{"formula": "2H-WTe₂", "case": "isolated sheet, thickness of 4 layers", "xc": "DFT (PBE)", "ionization energy [eV]": 4.5}
{"formula": "RhGe", "sg": "#186", "case": "(11-20) surface, 7.4 Å thick film", "xc": "DFT (PBE)", "work function [eV]": 4.3}
{"formula": "Hg3ZnSe2Te2", "sg": "Cm", "case": "(010) surface, 8.7 Å film", "xc": "WC", "electron affinity [eV]": 4.0}
{"formula": "TaTiSi₄", "sg": "#22", "case": "(110) surface, 4.1 Å thick film", "xc": "DFT (PBEsol)", "density of states within about 0.2 eV of the Fermi level [states/eV per atom]": 0.587}
{"formula": "CuSc₂S₃Se", "sg": "#187", "case": "Br on the Se site, site fraction 1/4", "xc": "PBE+D3(BJ)", "lattice constant a [Å]": 3.755, "lattice constant c [Å]": 11.93, "mean distance from the doped site to its 6 nearest neighbours [Å]": 2.918, "change in volume per atom [%]": -0.233}
{"formula": "double perovskite ReMgBa₂O₆", "case": "neutral vacancy on the O sublattice, 30-site supercell", "xc": "DFT (PBE)", "remark": "doubtful", "density of states within about 0.4 eV of the Fermi level [states/eV per atom]": 0.376, "spin polarisation near the Fermi level [%]": 72.67}
{"formula": "ScAl5N6", "sg": "C2/m", "case": "S substituting for N (site 2 of 2), 1 in 18", "xc": "DFT (r2SCAN)", "lattice constant a [Å]": 5.148, "lattice constant b [Å]": 8.875, "lattice constant c [Å]": 5.125, "mean distance from the doped site to its 6 nearest neighbours [Å]": 2.275, "change in volume per atom [%]": 4.255}
{"formula": "NiCoGeSi", "sg": "#26", "case": "(010) surface, 17.5 Å thick film", "xc": "DFT (PBEsol)", "surface energy [J/m2]": 2.2}
{"formula": "MnCu", "sg": "R-3m", "case": "(10-10) surface, 3.5 Å film", "xc": "DFT (PBEsol)", "remark": "doubtful", "density of states within about 0.2 eV of the Fermi level [states/eV per atom]": 1.770}
{"formula": "ordered CdS₀.₂₅Se₀.₂₅Te₀.₅", "sg": "#25", "xc": "DFT-LDA", "bulk modulus [GPa]": 52}
{"formula": "RuS₂", "sg": "#58", "case": "(001) surface, 9.0 Å thick film", "xc": "DFT (PBE)", "surface energy [J/m2]": 1.4}
{"formula": "ordered Hf₀.₅Zr₀.₅Se₂", "sg": "#119", "case": "(100) surface, 7.9 Å thick film", "xc": "MACE-MPA-0+D3(BJ) (machine-learned potential)", "surface energy [J/m2]": 0.5}
{"formula": "TiIrO4", "sg": "Cmmm", "case": "F substituting for O (next to 1 Ir and 2 Ti), 1 in 16", "xc": "vdW-DF", "density of states within about 0.4 eV of the Fermi level [states/eV per atom]": 0.337}
{"formula": "ZrGeSi₄N₈", "sg": "#216", "xc": "HSE03", "calculated band gap [eV]": 4.1}
{"formula": "Sc3Al2N5", "sg": "R-3m", "case": "neutral N vacancy (site 1 of 3), 40-atom cell, from the pure elements", "xc": "PET-OMat-S+D3(BJ) (machine-learned potential)", "defect formation energy [eV]": 4.0}
{"formula": "ordered ZrS₁.₅Te₀.₅", "sg": "#156", "case": "neutral vacancy on the Te sublattice, 24-site supercell", "xc": "PBE+D3(BJ)", "mean outward shift of the defect site's first shell of neighbours [Å]": 0.030, "largest shift of a host atom [Å]": 0.032}
{"formula": "AlInNSb", "sg": "#160", "case": "Ge on the Sb site, site fraction 1/7", "xc": "DFT (PBEsol)", "remark": "doubtful", "density of states within about 0.4 eV of the Fermi level [states/eV per atom]": 0.246}
{"formula": "FeCsS₂", "sg": "#44", "case": "P on the S site (6-fold site), site fraction 1/16", "xc": "vdW-DF-C09", "remark": "doubtful: it includes the strain energy of another functional's geometry", "substitution energy [eV]": 2.1}
{"formula": "Sb2Te3", "sg": "Immm", "xc": "DFT (PBEsol)", "density of states within about 0.2 eV of the Fermi level [states/eV per atom]": 0.654}
{"formula": "TeSe", "sg": "#123", "case": "(001) surface, 9.4 Å thick film", "xc": "MS2", "calculated band gap [eV]": 0.0, "experiment": "bulk Se0.5Te0.5 (alloy, P3121): optical gap 0.75 eV (approximate, nominal composition, optical absorption)"}
{"formula": "Pt2GeSi", "sg": "P21/m", "case": "(010) surface, 7.3 Å film", "xc": "DFT (PBE)", "density of states within about 0.2 eV of the Fermi level [states/eV per atom]": 0.408}
{"formula": "ordered PbSe₀.₅Te₀.₅", "sg": "#2", "case": "(001) surface, 14.5 Å thick film", "xc": "HSE06@PBE", "ionization energy [eV]": 4.4}
{"formula": "ordered Ga₀.₅Al₀.₅As", "sg": "#31", "case": "(100) surface, 6.1 Å thick film", "xc": "HSE06@PBE", "calculated band gap [eV]": 0.9}
{"formula": "ordered Si₀.₈₇₅Ge₀.₁₂₅", "sg": "#215", "case": "Ga on the Ge site, site fraction 1/4", "xc": "DFT-LDA", "remark": "doubtful", "substitution energy [eV]": 0.5}